Simulation summary

rev-vdW-DF2 gives substitutional Ge at the Ru site 4.2 Å below the Al/Ru-terminated RuAl(110) surface (remark: this method missed its lab check on pure metals) a substitution energy of Ge for Ru relative to bulk Ge and bulk Ru of 1.01 eV. BEEF-vdW on rescaled rev-vdW-DF2 geometries predicts that one oxygen atom incorporated on the titanium sublattice of C54-type TiSi2 at 4.7 Å below the silicon-terminated (111) face (a < b < c setting, O relaxes off-site) (remark: the same calculation in rev-vdW-DF2 missed its lab check on pure metals; the clean surface is partly reconstructed) has a substitution energy of O for Ti (O referenced to gas-phase H2O minus H2, Ti to solid Ti) of 3.70 eV. BEEF-vdW on rescaled rev-vdW-DF2 geometries gives Ta_Al in Al3Ti(110) (Al-terminated, top-plane site) (remark: the same calculation in rev-vdW-DF2 missed its lab check on pure metals) a substitution energy of Ta for Al relative to bulk Ta and bulk Al of 2.03 eV and an energy of segregation from the corresponding site 5.4 Å deep to this site (negative if favorable) of 0.75 eV. rev-vdW-DF2 predicts that Sb substituting for one Ru atom at a depth of 4.2 Å in Ru/Si-terminated RuSi(110) (CsCl structure) (remark: this method missed its lab check on pure metals) has a substitution energy of Sb for Ru (Sb referenced to gas-phase SbH3 minus 3/2 H2, Ru to solid Ru) of 3.97 eV.